Computed values

With HSE06@PBE, we obtain for the (11-20) surface of SnSi3C4 (space group P3m1) (8.0 Å film) a VBM depth below vacuum of 5.5 eV.
Calculations on a sheet of WMo2S6 (space group Cm) (1 layer) with PBE+D3(BJ) yield a VBM depth below vacuum of 5.8 eV.
With PBE, we obtain for cubic AlP(110) surface (3.9 Å thick layer) a VBM depth below vacuum of 6.1 eV.
With LDA, we obtain for ordered Sn0.5Si0.5O2(010) surface (space group Cmmm) (6.4 Å thick layer) a VBM depth below vacuum of 7.8 eV.
With LDA, we obtain for an atomically thin sheet of Bi2Sb2Se3Te3 (space group Cm) (thickness of 2 layers) (remark: doubtful) a VBM depth below vacuum of 5.5 eV.
With HSE06@PBE, we obtain for InGaAlAs3(100) surface (space group Imm2) (6.2 Å thick layer) a VBM depth below vacuum of 5.3 eV.
With PBE+D3(BJ), we obtain for ordered Cs0.5K0.5Br(11-20) surface (space group P-3m1) (9.4 Å thick layer) a VBM depth below vacuum of 5.7 eV.
Calculations on the (010) surface of InGa2AlP4 (space group Cm) (3.9 Å film) with PBEsol yield a VBM depth below vacuum of 5.8 eV.
Calculations on a film, in (110) orientation, of NaCl (thickness ≈ 8 Å) with HSE06@PBE yield a VBM depth below vacuum of 7.4 eV.
When MgO (Fm-3m) is measured, the ionisation energy is 6.7 eV (MIES). Calculations on the (11-20) surface of wurtzite MgO (space group P63mc) (6.6 Å film) with LDA yield a VBM depth below vacuum of 6.0 eV.
Calculations on InAlPAs(11-20) surface (space group R3m) (12.4 Å thick layer) with PBEsol yield a VBM depth below vacuum of 5.1 eV.
Calculations on YAgTe2(100) surface (space group P-421m) (13.8 Å thick layer) with PBEsol yield a VBM depth below vacuum of 5.4 eV.